Simulation summary

* ordered Ga0.5Al0.5As0.25P0.75 (Fmm2): DFT (PBEsol) V/N 21 Å^3/atom
* delta′-NbN (P63/mmc), (11-20) surface, 4.5 Å film: DFT (r2SCAN) density of states N(E) averaged over approximately EF ± 0.2 eV 0.647 states/eV per atom